When the (111) surface of Ca4Al6O13 (I-43m) is calculated with r²SCAN (remark: may be polar), the surface energy is 1.55 J/m².

We ran r²SCAN on the (101) surface of Fe3Te4 (I-42m) and found that its surface energy is 0.27 J/m².

When Cu2SiO3(011) surface (P212121, no. 19) is calculated with r²SCAN (remark: may be polar), the surface energy is 0.68 J/m².

We ran r²SCAN on Pd3B2(111) surface (Ia-3, no. 206) and found that its surface energy is 1.08 J/m².

We ran r²SCAN on the (001) surface of BaSr2Ti2O7 (I4/mmm) and found that its surface energy is 0.73 J/m².

We ran r²SCAN on A15 V3Ni(110) surface and found that its surface energy is 2.98 J/m².

We ran r²SCAN+rVV10 on the (100) surface of Y3NTe3 (P21/c) and found that its surface energy is 0.78 J/m².

We ran r²SCAN+U on the (100) surface of GeMoO4 (P2/c) and found that its surface energy is 1.22 J/m².

We ran r²SCAN on the (111) surface of Ba4V2O8Te (I-42d) (remark: perhaps lowered by a distortion) and found that its surface energy is 0.51 J/m².

We ran r²SCAN on RuGaAl(113) surface (Fdd2, no. 43) (remark: may be polar) and found that its surface energy is 1.93 J/m².

When the (001) surface of NaSn2O3(OH)3 (Cm) is calculated with r²SCAN+rVV10, the surface energy is 0.72 J/m².

We ran r²SCAN+rVV10 on Cd2ZnTe3(101) surface (Cc, no. 9) and found that its surface energy is 0.39 J/m².